When the Ti-V-Cr compound TiV₄Cr [F4̄3m, no. 216] is calculated with PET-OMat-S (machine-learned potential), the formation enthalpy is 0.1 eV atom⁻¹. We ran r2SCAN on WSTe [Cm] (remark: doubtful: it includes the strain energy of another functional's geometry) and found that its formation enthalpy is -0.4 eV atom⁻¹. When the Ca-Cd-Ga compound CaCdGa₃ [I4̄m2, no. 119] is calculated with OFR2, the formation enthalpy is -0.4 eV atom⁻¹. We ran HSE06 on the Ta-W-Co compound Ta₅WCo₄ [P4/mmm, no. 123] (remark: doubtful: a missing or small moment may come from starting with too little spin, or none) and found that its formation enthalpy is 0.2 eV atom⁻¹. We ran PBEsol on the Sc-Sn compound Sc₂Sn₃ [Immm, no. 71] and found that its formation enthalpy is -0.5 eV atom⁻¹. We ran HSE06 on Cu2In3Sn2 [C2/m] and found that its formation enthalpy is 0.1 eV atom⁻¹. We ran LAK on Sn2Ge3 [R3m] (remark: doubtful: it includes the strain energy of another functional's geometry) and found that its formation enthalpy is 0.1 eV atom⁻¹. We ran HSE06 on scandium bismuth antimonide (Sc₂BiSb) [P3m1, no. 156] (12% unlike-species pairs, P3m1 ordering) (remark: doubtful: it includes the strain energy of another functional's geometry) and found that its formation enthalpy is -1.0 eV atom⁻¹. When the Ag-Ni-Cu-Al compound Ag₂NiCuAl₆ [Amm2, no. 38] is calculated with PET-OMat-S (machine-learned potential), the formation enthalpy is -0.1 eV atom⁻¹. When C₈H₆N₂O₂S₄ [P1̄, no. 2] is calculated with r2SCAN+D4, the formation enthalpy is -0.2 eV atom⁻¹. When BaZrPI [R3m, no. 160] is calculated with PBEsol, the formation enthalpy is -1.2 eV atom⁻¹. We ran PBEsol on Ca2LaInS4 [Imma] (Imma order with 46% unlike pairs) and found that its formation enthalpy is -1.7 eV atom⁻¹. When Mg₂ZnGeO₄ [C2/m, no. 12] is calculated with RPA@r2SCAN, the formation enthalpy is -2.0 eV atom⁻¹. When ScAg₂AsS₄ [P2/m, no. 10] is calculated with r2SCAN, the formation enthalpy is -0.7 eV atom⁻¹. When CFN [I4mm] is calculated with RPA@r2SCAN, the formation enthalpy is 0.0 eV atom⁻¹. We ran HSE06 on Mn2Au4Ag3 [C2/m] and found that its formation enthalpy is -0.2 eV atom⁻¹.